[DFT (PBEsol)] ScGa3Al2N6 (P-4m2): modulus of rigidity (Hill average) = 78.39 GPa, Young's modulus (Voigt–Reuss–Hill average) = 205.8 GPa, elastic stiffness c11 = 347.5 GPa, elastic stiffness c12 = 56.29 GPa, elastic stiffness c13 = 146.5 GPa